According to DFT-r2SCAN, Sc2Ni4Pd2B (P4/mmm) has a cell volume per atom of 12.9 Å³ per atom.